crystal & space group & case & functional & remark & result \\
\hline
RbMgAgTe2 & - & (100)-cut slab, approx. thickness 9 Å, Se instead of the outermost Te & LDA+SOC & - & ionization potential (IP) 4.23 eV \\
Sc2Pd9Te & P4/mmm & platinum dopant on a palladium site (site 4 of 4), 5.56% Pt doping & HSE & doubtful & density of states within about 0.4 eV of the Fermi energy 0.352 states/eV per atom \\